- K + K system (two neutral atoms in free space), best candidate found for the electronic ground state: scalar-relativistic r²SCAN E_HOMO at R = 0.2 Å -4.77 eV, E_HOMO at R = 0.25 Å -3.81 eV, E_HOMO at R = 0.3 Å -3.08 eV, E_HOMO at R = 0.35 Å -1.75 eV, E_HOMO at R = 0.4 Å -2.17 eV, E_HOMO at R = 0.45 Å -2.66 eV
- isolated neutral Be–Rb atom pair, best candidate found for the electronic ground state: scalar-relativistic r²SCAN E_HOMO at R = 2.4 Å -2.12 eV, E_HOMO at R = 2.6 Å -1.97 eV, E_HOMO at R = 2.8 Å -2.45 eV, E_HOMO at R = 3 Å -2.48 eV